Computed values

| compound | method | spacing [Å] |
|---|---|---|
| In(101)–TiO₂(101) (rutile type) interface | r²SCAN+rVV10 | 2.26 |
| Cu(001)–TiO₂(100) (rutile type) interface | r²SCAN+rVV10 | 1.80 |
| V(110) on YOF(0001) (rhombohedral oxyfluoride structure) | r²SCAN+rVV10 | 2.21 |
| W(110)–HfO₂(100) (polar orthorhombic hafnia type) interface | r²SCAN+rVV10 | 1.52 |
| Au(001)–β-YF3-structured YF₃(001) interface | r²SCAN+rVV10 | 2.29 |
| Mo(110) on BaF2(110) (fluorite structure) | r²SCAN+rVV10 | 2.33 |
| Ag(111)–rhombohedral perovskite-structured LaAlO₃(101̄0) interface | r²SCAN+rVV10 | 2.09 |
| Cu(111)–rhombohedral perovskite-structured LaAlO₃(112̄0) interface | r²SCAN+rVV10 | 2.00 |